Calculated properties

| Compound | Symmetry | Theory | Result |
|---|---|---|---|
| Mg8Ga2Sn | C2/m | r²SCAN | interband ε2 (3 eV) 12; interband ε2 (5 eV) 1.8 |
| LaPd4Au | No. 216 | r²SCAN | interband ε2 (0.5 eV) 51; interband ε2 (0.75 eV) 27; interband ε2 (1 eV) 18; interband ε2 (1.25 eV) 26; interband ε2 (1.5 eV) 23; interband ε2 (2 eV) 20 |
| Zr6NiAs2 | No. 189 | r²SCAN | interband ε2 (3 eV) 14; interband ε2 (5 eV) 11 |
| SrYBi | I4/mmm | r²SCAN+rVV10 | interband ε2 (0.5 eV) 9.7; interband ε2 (0.75 eV) 7.9; interband ε2 (1 eV) 7.6; interband ε2 (1.25 eV) 7.2; interband ε2 (1.5 eV) 5.4; interband ε2 (2 eV) 4.3 |
| La5CoBi2 | No. 55 | r²SCAN+rVV10 | interband ε2 (0.5 eV) 57; interband ε2 (0.75 eV) 38; interband ε2 (1 eV) 28; interband ε2 (1.25 eV) 16; interband ε2 (1.5 eV) 12; interband ε2 (2 eV) 15 |
| YMgAgAl | F-43m | r²SCAN | interband ε2 (0.5 eV) 8.3; interband ε2 (0.75 eV) 11; interband ε2 (1 eV) 22; interband ε2 (1.25 eV) 29; interband ε2 (1.5 eV) 21; interband ε2 (2 eV) 13 |
| Pt6Sn2B | No. 12 | r²SCAN | interband ε2 (3 eV) 18; interband ε2 (5 eV) 8.2 |
| BaYMn2O5 | No. 129 | r²SCAN+U | interband ε2 (3 eV) 0.55; interband ε2 (5 eV) 2.0 |
| Sr2Ag3In4Sn | No. 115 | r²SCAN | interband ε2 (0.5 eV) 72; interband ε2 (0.75 eV) 48; interband ε2 (1 eV) 21; interband ε2 (1.25 eV) 13; interband ε2 (1.5 eV) 17; interband ε2 (2 eV) 18 |
| ScTaRuRh | F-43m | r²SCAN | interband ε2 (0.5 eV) 80; interband ε2 (0.75 eV) 40; interband ε2 (1 eV) 23; interband ε2 (1.25 eV) 21; interband ε2 (1.5 eV) 20; interband ε2 (2 eV) 15 |
| IrPt4Zn5 | P4/mmm | r²SCAN | interband ε2 (0.5 eV) 49; interband ε2 (0.75 eV) 34; interband ε2 (1 eV) 25; interband ε2 (1.25 eV) 18; interband ε2 (1.5 eV) 16; interband ε2 (2 eV) 13 |
| Sr2Cu2SbP | P-6m2 | r²SCAN | interband ε2 (3 eV) 12; interband ε2 (5 eV) 5.4 |
| Ba3Ir2Sn4 | No. 12 | r²SCAN | interband ε2 (0.5 eV) 27; interband ε2 (0.75 eV) 22; interband ε2 (1 eV) 19; interband ε2 (1.25 eV) 17; interband ε2 (1.5 eV) 17; interband ε2 (2 eV) 13 |
| La2Ni4ZnAs3 | No. 115 | r²SCAN | interband ε2 (0.5 eV) 71; interband ε2 (0.75 eV) 29; interband ε2 (1 eV) 20; interband ε2 (1.25 eV) 21; interband ε2 (1.5 eV) 15; interband ε2 (2 eV) 12 |
| Mo12NiAl3 | No. 47 | r²SCAN | interband ε2 (3 eV) 25; interband ε2 (5 eV) 14 |
| LaMgAuSn | No. 216 | r²SCAN | interband ε2 (3 eV) 11; interband ε2 (5 eV) 5.6 |